DFT results

RuAl (space group Pm-3m), copper replacing ruthenium at the fault corresponding to the peak of the [001](110) GSFE curve / r²SCAN (remark: this method probably overstates the magnetism) / QTAIM charge of Cu in the site adjacent to the fault plane: -0.68 e / d_min(Cu–X) at the site nearest the fault plane, X = any neighboring atom: 2.494 Å / QTAIM charge of Cu at a site remote from the fault: -0.71 e / shortest interatomic distance to Cu at a site far from the fault: 2.631 Å
single interstitial Cu atom in a-HfO2, charge q = 0, average of all cells / r²SCAN (remark: a learned potential made the glass; charge or spin leaves the guest in some cells; a saddle is unconfirmed; an electronic state is unsure) / QTAIM charge of Cu at the transition state of migration: 0.43 e / total magnetisation at the diffusion saddle point: 1 μ_B / d_NN(Cu) at the migration transition state: 1.87 Å / host strain energy at the saddle point of the hop: 1.33 eV
bare Cu(111) slab, surface Cu atom (bonded to 9 Cu, and to 2 F of the adsorbate; 0.1 Å above the adsorbate-free surface's top heavy atom) beside reacted BrF3 (split into Br (on Cu) and 3 × F (on Cu)), adsorbate coverage of 1.14 per nm² / r²SCAN on r²SCAN+rVV10 geometries (remark: other products may be lower) / net Bader charge of the copper atom in the ground state: 0.33 e / Bader charge of Cu with the core hole (hole charge included): 0.83 e
IrO2 (space group P42/mnm), Cu substituting for O / r²SCAN (remark: a structure wasn't relaxed in its final electronic state) / net Bader charge of copper: 0.51 e / magnetic moment on the Cu atom: 0.0 μ_B / relaxation volume ΔV_rel: 6.0 Å³ / nearest Cu–O separation: 2.04 Å / nearest Cu–Ir separation: 2.27 Å
Cu on free-standing 1L h-BN with a V_B whose 3 under-coordinated rim atoms are replaced by O, where the atom settles on the sheet / r²SCAN+rVV10 / Q_B(Cu): 0.04 e / Hirshfeld moment on Cu: 0.79 μ_B / N↑ − N↓: 1 μ_B / minimum Cu–O separation: 2.33 Å
Ti-site Cu in amorphous Ti47N33O20, mean across local environments, one per site / r²SCAN (remark: a learned potential made the glass) / Q_B(Cu): 0.36 e / Bader region volume of the Cu atom: 11.7 Å³ / local magnetic moment of Cu: 0.0 μ_B / distance from Cu to its nearest neighbor: 1.96 Å
one Cu interstitial in organosilicate glass (SiCOH) with one CH3 per Si, charge q = 0, average of all cells / r²SCAN (remark: the glass is a bond-switching model; charge or spin leaves the guest in some cells) / QTAIM charge of Cu at the transition state of migration: 0.34 e / total magnetisation at the diffusion saddle point: 1 μ_B / d_NN(Cu) at the migration transition state: 1.47 Å / host strain energy at the saddle point of the hop: 4.75 eV
pristine Cu2O (111) facet, surface Cu atom (bonded to 2 O; 0.7 Å below the surface's top heavy atom; one of 12 alike) / r²SCAN on r²SCAN+rVV10 geometries (remark: another termination may be more stable; the surface is metastable, as it has a lower form) / net Bader charge of the copper atom in the ground state: 0.60 e / range of initial-state Cu 2p3/2 core-level shifts among like atoms (max − min): 0.54 eV
single interstitial Cu atom in a-GeSe, charge q = 0, average of all cells / r²SCAN (remark: a learned potential made the glass; charge or spin leaves the guest in some cells) / QTAIM charge of Cu at the transition state of migration: 0.39 e / total magnetisation at the diffusion saddle point: 1 μ_B / d_NN(Cu) at the migration transition state: 2.37 Å / host strain energy at the saddle point of the hop: 0.74 eV
lone copper atom on a free-standing one-layer 1H-NbS2 membrane with one missing S atom in the top face, in its adsorbed configuration, reached from the upper face / rev-vdW-DF2 / Q_B(Cu): -0.09 e / Hirshfeld moment on Cu: 0.00 μ_B / N↑ − N↓: 0 μ_B / minimum Cu–Nb separation: 2.69 Å
single Cu atom on unsupported 1H-phase MoS2 monolayer with one Mo atom removed, where the atom settles on the sheet / r²SCAN+rVV10 / Q_B(Cu): 0.59 e / Hirshfeld moment on Cu: 0.03 μ_B / N↑ − N↓: 1 μ_B / minimum Cu–S separation: 2.25 Å / minimum Cu–Mo separation: 2.93 Å
1H-WS2 monolayer, free-standing, with two side-by-side S vacancies in the upper S plane and one Cu atom, adsorption site on approach from below / r²SCAN+rVV10 / Q_B(Cu): 0.56 e / Hirshfeld moment on Cu: 0.05 μ_B / N↑ − N↓: 1 μ_B / minimum Cu–S separation: 2.22 Å / minimum Cu–W separation: 2.69 Å